Simulation summary

Bi1 Sb1 Sc2 Te6 (space group Pm) | rev-vdW-DF2 (remark: doubtful) | m$_e$* 0.73 m₀
LaSc2Ga2 (space group Fmmm) | r²SCAN | a 6.275 Å | unit-cell edge length b 6.280 Å | lattice parameter c 12.29 Å | mass density 5.050 g/cm³ | average distance from each atom to its closest neighbor 2.829 Å | mean Sc–neighbor distance (8 nearest neighbors) 3.003 Å
Ag3 Au1 Mg2 Sr2 Zn2 (space group C2) | optB88-vdW | N(E) within ~0.4 eV of E$_F$ 0.478 states/eV per atom
Cl3 H2 I1 La2 (space group P3m1), neutral interstitial F (F$_{i}$), 32-atom cell, from the pure elements | r2SCAN+D3(BJ) | E$_f$ -1.4 eV
Ba5AuAg4 (space group P4/mmm), (110) surface, 8.5 Å film | GGA-PBEsol | calculated band gap E$_g$ 0.0 eV
HfRuSb (space group F-43m), (110) surface, 13.2 Å film | r2SCAN+SOC | electron work function 4.0 eV
O1 S1 Sn1 (space group Imma) | MACE-MPA-0 (machine-learned potential) | K$_0$ 51 GPa
beta-ZrSi (space group Cmcm), Sn atom occupying a Si lattice site (Sn$_{Si}$), 1 in 12 | HSE | N(E) within ~0.4 eV of E$_F$ 0.275 states/eV per atom
L12 NbRh$_3$, (311) facet, 4.6 Å film | LDA (remark: doubtful: it includes the strain energy of another functional's geometry) | surface energy σ 3.3 J m-2
Al2 As5 Ga2 In3 P2 (space group Cm) | MACE-MPA-0 (machine-learned potential) | longitudinal sound velocity v$_l$ (polycrystalline) 4.741 km/s | transverse elastic wave velocity in the polycrystal 2.488 km/s | elastic Debye temperature θ$_D$ 282.7 K
Hf3VO8 (space group C2/m) | GGA-PBEsol | N(E) within ~0.4 eV of E$_F$ 0.299 states/eV per atom | near-E$_F$ spin polarization 98.43 % | largest on-site spin moment 0.864 Bohr magnetons
Au5 Co1, (101)-oriented film, about 11 Å thick ({331} on the underlying cubic axes), with Ni for the outermost Au | HSE12 (remark: doubtful) | electron work function 4.4 eV
Ba2 F6 Ni1 (space group P$\bar{3}$m1) | LDA+U | largest on-site spin moment 1.739 Bohr magnetons [experiment: Ba2 F6 Ni1 (tetragonal, I4/mmm): ordered moment = 1.9 μB (for Ni, 4.2 K)]
Ir1 Li2 Na2 O4 (space group C2/m), (001) facet, 12.0 Å film | r²SCAN | largest on-site spin moment 0.537 Bohr magnetons
Fe3 Sn1 (space group P6$_3$/mmc), (10$\bar{1}$0) facet, 9.3 Å film | HSE | calculated band gap E$_g$ 0.0 eV
Pd3NiGe4 (space group Pm) | r2SCAN+SOC | N(E) within ~0.4 eV of E$_F$ 0.288 states/eV per atom